Computed values

half-Heusler ZrCoAs / r2SCAN / calculated density 7.65 g/cm3 / decomposition energy (negative if stable) -3 meV atom⁻¹ / cohesive energy 5.32 eV per atom
Ag2NbO3 in P4/mmm, no. 123 / r2SCAN / calculated density 6.27 g/cm3 / decomposition energy (negative if stable) 161 meV atom⁻¹ / cohesive energy 5.03 eV per atom / DOS(E_F) 0.08 per eV per atom
CaNiO2 in C2/c, no. 15 / r²SCAN+U / calculated density 4.84 g/cm3 / decomposition energy (negative if stable) 62 meV atom⁻¹
Mo4C in P4/mmm / r2SCAN / calculated density 9.49 g/cm3 / decomposition energy (negative if stable) 198 meV atom⁻¹ / cohesive energy 5.91 eV per atom / DOS(E_F) 0.85 per eV per atom
SmNi3Al4O12 in Im-3, no. 204 / r2SCAN / calculated density 5.77 g/cm3 / decomposition energy (negative if stable) 42 meV atom⁻¹
BaCo3N2 in P-3m1 / PBEsol / calculated density 5.92 g/cm3 / decomposition energy (negative if stable) 302 meV atom⁻¹ / DOS(E_F) 0.75 per eV per atom
B5C2 in C2/c, no. 15 / r2SCAN / calculated density 2.71 g/cm3 / decomposition energy (negative if stable) 57 meV atom⁻¹ / cohesive energy 6.65 eV per atom
Ti7CrC8 in Fm-3m, no. 225 / r2SCAN / calculated density 5.03 g/cm3 / decomposition energy (negative if stable) 32 meV atom⁻¹ / cohesive energy 6.90 eV per atom / DOS(E_F) 0.34 per eV per atom
Al3Si4Sb3 in Pca2_1, no. 29 / r²SCAN+rVV10 / calculated density 3.64 g/cm3 / decomposition energy (negative if stable) 58 meV atom⁻¹ / cohesive energy 3.97 eV per atom
Ti8Co2CuC8 in P4/nmm, no. 129 / r2SCAN / calculated density 5.56 g/cm3 / decomposition energy (negative if stable) 34 meV atom⁻¹ / cohesive energy 6.67 eV per atom / DOS(E_F) 0.17 per eV per atom
Pr5GdO8 in P3m1, no. 156 / r2SCAN / calculated density 6.71 g/cm3 / decomposition energy (negative if stable) 36 meV atom⁻¹
LaCoO3 in R-3c, no. 167 / r²SCAN+U / calculated density 7.05 g/cm3; vs measured: density = 7280 kg/m³ (298 K, from lattice constants)